DFT results

According to N12, TaNbBi2O10 [Amm2] has a CBM effective mass of 0.97 m₀.
At the r²SCAN+D3(BJ)-ATM level, tetragonal ScK₂F₅ [P4/mmm] (remark: doubtful) shows a CBM effective mass of 3.56 m₀.
At the PBEsol level, orthorhombic Li₄RbCsSb₂ [Pmm2] shows a CBM effective mass of 0.23 m₀.
At the PBEsol level, orthorhombic AlGaScN₃ [Imm2] shows a CBM effective mass of 0.48 m₀.
At the r²SCAN level, orthorhombic Sr₃GeO [Imma] shows a CBM effective mass of 0.14 m₀.
At the r²SCAN+D4+SOC level, Mg2Cd2STe3 [Pmm2] shows a CBM effective mass of 0.18 m₀.
According to rVV10, monoclinic Ga₂Au₂Se₃S [Pm] has a CBM effective mass of 0.27 m₀.
At the LDA level, cubic RbCsS [F-43m] shows a CBM effective mass of 0.33 m₀.
At the r²SCAN+D4 level, tetragonal BaLiSeH [P4/nmm] shows a CBM effective mass of 0.41 m₀.
At the PBEsol level, tetragonal VNaK₂O₈ [I-42m] shows a CBM effective mass of 3.82 m₀.
According to r²SCAN+SOC, orthorhombic In₃TlBr₄ [Cmmm] (remark: doubtful) has a CBM effective mass of 0.29 m₀.
At the PBEsol level, monoclinic RbCs₃Br₈ [Cm] (remark: doubtful) shows a CBM effective mass of 0.76 m₀.
According to PBEsol, monoclinic Ba₂CN₂I₂ [C2/m] (remark: doubtful) has a CBM effective mass of 0.88 m₀.
According to r²SCAN, rhombohedral GaIn₆P₇ [R3m] has a CBM effective mass of 0.10 m₀.
According to r²SCAN, monoclinic RbPBr₆ [C2/m] has a CBM effective mass of 0.59 m₀.
According to r²SCAN, MgCdZn2O4 [R3m] has a CBM effective mass of 0.22 m₀.
According to PBEsol, rhombohedral Al₂Ca₃S₆ [R3] has a CBM effective mass of 0.40 m₀.
At the r²SCAN level, tetragonal Zn₂AgBO₄ [I-42m] shows a CBM effective mass of 0.30 m₀.
At the r²SCAN level, tetragonal Zn₄HgSTe₄ [I-4] shows a CBM effective mass of 0.10 m₀.
According to PBEsol, BiSO [I4/mmm] (remark: doubtful: the gap is so narrow that the bands may be inverted) has a CBM effective mass of 0.32 m₀.
At the r²SCAN level, NaTlFe2Se4 [C2] (remark: doubtful: it relaxed to a cell whose proportions differ from the given one's by over 8%) shows a CBM effective mass of 3.55 m₀.
According to HSE06, monoclinic HgMnSeTe [Cm] has a CBM effective mass of 0.10 m₀.
At the r²SCAN level, tetragonal CaSiN₂ [I-42d] shows a CBM effective mass of 1.34 m₀.
At the rVV10 level, Al4Te2SeS [R3m] shows a CBM effective mass of 0.42 m₀.